DFT results

## CuZr [Pm-3m, No. 221]
DFT (PBEsol) results
density of electronic states g(E) within roughly 0.4 eV on either side of the Fermi level: 1.106 states/eV per atom

## SnSi4C2Ge3 [Cm], Bi substituting for Ge (site 3 of 3), 1 in 9
GFN1-xTB (tight binding) results
density of electronic states g(E) within roughly 0.4 eV on either side of the Fermi level: 0.131 states/eV per atom